Calculated properties

At the GGA-PBEsol level, GaPbBi (I4mm, tetragonal) shows a square-wire resistivity ρ (w = 8 nm, T = 300 K, SOC included) of 50.8 uOhm cm.
At the GGA-PBEsol level, PaCu2In (Fm-3m, cubic) shows a square-wire resistivity ρ (w = 8 nm, T = 300 K, SOC included) of 31.4 uOhm cm.